DFT results

LiCe2CuO2Se2 (P-4m2) | HSE | calculated least direct gap 2.99 eV
orthorhombic CaAu2SnSe4 (I222) | HSE | calculated least direct gap 1.96 eV | calculated band gap with spin-orbit coupling 1.74 eV | calculated least direct gap with spin-orbit coupling 1.91 eV
orthorhombic Rb2AgI3 (Pnma) | r²SCAN+rVV10 | calculated least direct gap 3.13 eV | calculated band gap with spin-orbit coupling 2.89 eV
Na2Rh2SnO6 (C2/m) | HSE | calculated least direct gap 3.77 eV | calculated band gap with spin-orbit coupling 3.67 eV | calculated least direct gap with spin-orbit coupling 3.75 eV
AgXeF9 (I4/m) | HSE | calculated least direct gap 3.61 eV | calculated band gap with spin-orbit coupling 3.56 eV | calculated least direct gap with spin-orbit coupling 3.56 eV
monoclinic Tl2PtI4Br2 (C2/m) | HSE | calculated least direct gap 1.32 eV | calculated band gap with spin-orbit coupling 1.23 eV | calculated least direct gap with spin-orbit coupling 1.28 eV
orthorhombic Ba3PtAs4 (Immm) | HSE | calculated least direct gap 0.20 eV | calculated band gap with spin-orbit coupling 0.07 eV | calculated least direct gap with spin-orbit coupling 0.19 eV
triclinic C14H11ClF3N (P-1) | HSE | calculated least direct gap 3.04 eV | calculated band gap with spin-orbit coupling 2.90 eV
ErTmO2Se (P21/m) | HSE (remark: 4f levels left out) | calculated least direct gap 3.83 eV
monoclinic KMo2S4 (P2) | r²SCAN | calculated least direct gap 0.67 eV
defect chalcopyrite HgGa2S4 | HSE | calculated least direct gap 2.66 eV | calculated band gap with spin-orbit coupling 2.63 eV | calculated least direct gap with spin-orbit coupling 2.63 eV [measured: smallest direct gap 2.84 eV, band gap 2.79 eV (300 K, data interpreted as indirect gap, unpolarized, optical measurements)]
trigonal Ag2MnF8 (P-3m1) | HSE | calculated least direct gap 2.45 eV
orthorhombic SrCaMnS3 (Cmcm) | HSE | calculated least direct gap 2.94 eV
trigonal Pr2H2Br3Cl (P3m1) | HSE (remark: 4f levels left out) | calculated least direct gap 4.78 eV
trigonal HoErO2S (P3m1) | HSE (remark: 4f levels left out) | calculated least direct gap 4.31 eV
monoclinic CsAg(SeO4)2 (C2/m) | HSE | calculated least direct gap 2.18 eV | calculated band gap with spin-orbit coupling 2.06 eV
rhombohedral Eu2TeBr2 (R-3m) | HSE | calculated least direct gap 2.40 eV
monoclinic Ni3GeS4 (C2) | HSE | calculated least direct gap 1.06 eV
orthorhombic Sr2NiHfS5 (Cmc21) | HSE | calculated least direct gap 1.41 eV | calculated band gap with spin-orbit coupling 1.30 eV
rhombohedral FrBrCl2 (R-3m) | HSE | calculated least direct gap 3.89 eV | calculated band gap with spin-orbit coupling 3.59 eV | calculated least direct gap with spin-orbit coupling 3.84 eV
cubic CaTa2O6 (Fm-3m) | HSE | calculated least direct gap 3.60 eV | calculated band gap with spin-orbit coupling 3.48 eV | calculated least direct gap with spin-orbit coupling 3.48 eV [measured: CaTa2O6 (phase not stated): band gap 4.0 eV]
triclinic Cr2TcAsO6 (P1) | r²SCAN+U | calculated least direct gap 0.81 eV
monoclinic TlAc2InO6 (P21/c) | r²SCAN | calculated least direct gap 1.84 eV | calculated band gap with spin-orbit coupling 1.83 eV
tetragonal Sr2YbAsCl3 (P4/mmm) | HSE | calculated least direct gap 2.06 eV | calculated band gap with spin-orbit coupling 1.68 eV | calculated least direct gap with spin-orbit coupling 1.68 eV
trigonal Ca6N3IBr2 (P-3m1) | HSE | calculated least direct gap 3.55 eV | calculated band gap with spin-orbit coupling 3.15 eV | calculated least direct gap with spin-orbit coupling 3.31 eV
tetragonal Cs2CuNiCl6 (I4/mmm) | r²SCAN+U+rVV10 | calculated least direct gap 1.25 eV
tetragonal LiZn2GaSe4 (I-42m) | HSE | calculated least direct gap 2.75 eV | calculated band gap with spin-orbit coupling 2.62 eV | calculated least direct gap with spin-orbit coupling 2.62 eV
orthorhombic LiTiO(PO4) | GW (G0W0 from r²SCAN) | calculated least direct gap 6.11 eV | quasiparticle weight at valence top 0.77 | quasiparticle weight at conduction bottom 0.74
orthorhombic Sr2OsO5 (Pnma) | HSE | calculated least direct gap 1.16 eV
Fe2TeSe (P4mm) | HSE | calculated least direct gap 1.05 eV
monoclinic C17H17N3O2 (Pc) | r²SCAN+rVV10 | calculated least direct gap 2.37 eV
Mg2B2O5 (P1) | r²SCAN | calculated least direct gap 5.77 eV